First-principles data

1. Bi4Au3La3 (space group I-43d), 197Au Mössbauer parameters: r²SCAN+rVV10 quadrupole splitting (Au) -0.30 mm/s, field gradient Vzz (Au) -2.87 ×10²¹ V/m², field gradient's asymmetry (Au) 0.00
2. SnIr2Ca2 (space group Immm), 193Ir Mössbauer parameters: r2SCAN meta-GGA quadrupole splitting (Ir) -3.19 mm/s, field gradient Vzz (Ir) -20.7 ×10²¹ V/m², field gradient's asymmetry (Ir) 0.05
3. Mg3IrPd2 (space group Cmmm), 193Ir Mössbauer spectrum: r2SCAN meta-GGA quadrupole splitting (Ir) 0.44 mm/s, field gradient Vzz (Ir) 2.83 ×10²¹ V/m², field gradient's asymmetry (Ir) 0.13
4. PdIrSr4 (space group C2/c), 193Ir Mössbauer parameters: r2SCAN meta-GGA quadrupole splitting (Ir) -3.06 mm/s, field gradient Vzz (Ir) -19.5 ×10²¹ V/m², field gradient's asymmetry (Ir) 0.34